First-principles data

CuBi3O6 in P2/m, neutral Li interstitial, 40-atom cell, from the pure elements by DFT (PBEsol) -> formation energy E$_f$ -1.58 eV
TiSnS$_4$ in P$\bar{3}$m1, neutral sulfur-site vacancy (VS) (site 1 of 4), supercell size: 36 atoms, reference: pure elements by r2SCAN meta-GGA (remark: doubtful: it includes the strain energy of another functional's geometry) -> formation energy E$_f$ 1.71 eV
Ag$_2$Cu$_3$Al$_2$ in R3m, neutral silver-site vacancy (VAg) (next to 9 Ag and 3 Cu), supercell size: 28 atoms, reference: pure elements by r2SCAN+D3(BJ) -> formation energy E$_f$ 0.89 eV
SrCaHf$_2$O$_6$ in Imm2, neutral hydrogen interstitial ($\mathrm{H_{i}}$), supercell size: 30 atoms, reference: pure elements by HSE06 hybrid DFT (remark: doubtful: it includes the strain energy of another functional's geometry) -> formation energy E$_f$ 3.43 eV
Ca$_4$GaP in P4/mmm, neutral antisite gallium on the phosphorus sublattice (GaP), supercell size: 24 atoms, reference: pure elements by SevenNet-0 (machine-learned potential) -> formation energy E$_f$ 2.09 eV
InGa$_5$Sb$_6$ in R3, neutral gallium-site vacancy (VGa) (site 2 of 3), supercell size: 24 atoms, reference: pure elements by SCAN+rVV10 (remark: doubtful: it includes the strain energy of another functional's geometry) -> formation energy E$_f$ 2.08 eV
Ti$_2$PdCu$_2$Zn$_2$ in R$\bar{3}$m, neutral antisite palladium on the zinc sublattice (PdZn), supercell size: 28 atoms, reference: pure elements by r2SCAN+D3(BJ) (remark: doubtful: it includes the strain energy of another functional's geometry) -> formation energy E$_f$ -0.01 eV
TeAsI in P2$_1$/m, neutral tellurium-site vacancy (VTe), supercell size: 24 atoms, reference: pure elements by SevenNet-0+D3(BJ) (machine-learned potential) -> formation energy E$_f$ 0.83 eV
In3Al5P6Sb2 in Cm, neutral Sb vacancy (next to 4 Al), 48-atom cell, from the pure elements by r2SCAN+SOC (remark: doubtful: it includes the strain energy of another functional's geometry) -> formation energy E$_f$ 2.09 eV
HfZrPd$_4$In$_2$ in P$\bar{6}$m2, neutral zirconium self-interstitial ($\mathrm{Zr_{i}}$), supercell size: 32 atoms, reference: pure elements by r2SCAN+SOC (remark: doubtful: it includes the strain energy of another functional's geometry) -> formation energy E$_f$ 0.90 eV
HfSnS$_2$Te$_2$ in P3m1, neutral antisite tellurium on the sulfur sublattice (TeS) (site 1 of 4), supercell size: 36 atoms, reference: pure elements by r2SCAN+D3(BJ) (remark: doubtful: it includes the strain energy of another functional's geometry) -> formation energy E$_f$ 1.06 eV
NbFeCo$_4$ in F$\bar{4}$3m, neutral antisite niobium on the iron sublattice (NbFe), supercell size: 24 atoms, reference: pure elements by r2SCAN meta-GGA (remark: doubtful: it includes the strain energy of another functional's geometry) -> formation energy E$_f$ 0.61 eV
TiMo$_2$Se$_6$ in P3m1, neutral molybdenum-site vacancy (VMo) (site 1 of 2), supercell size: 36 atoms, reference: pure elements by MS1 (remark: doubtful: it includes the strain energy of another functional's geometry) -> formation energy E$_f$ 5.38 eV
Ba$_6$GaSb$_2$ in P31m, neutral antisite gallium on the antimony sublattice (GaSb), supercell size: 27 atoms, reference: pure elements by HSE06 hybrid DFT (remark: doubtful: it includes the strain energy of another functional's geometry) -> formation energy E$_f$ 1.80 eV
WMoGeSi3 in P4/mmm, neutral Si vacancy (next to 1 Ge, 4 Mo, 4 Si and 1 W), 48-atom cell, from the pure elements by HSE06 hybrid DFT (remark: doubtful: it includes the strain energy of another functional's geometry) -> formation energy E$_f$ 3.31 eV
Nb$_{13}$W$_3$ in Amm2, neutral tungsten-site vacancy (VW) (next to 7 Nb and 1 W), Nb-rich case, periodic cell with 32 atoms by DFT (PBEsol) -> formation energy E$_f$ 2.93 eV